DFT results

Compound & Space group & System & Functional & Calculated bandgap [eV] \\
\hline
gadolinium telluride GdTe$_{2}$ & P4/nmm, #129 & +2% uniaxial strain along [001] & PBEsol+SOC & 0.00 \\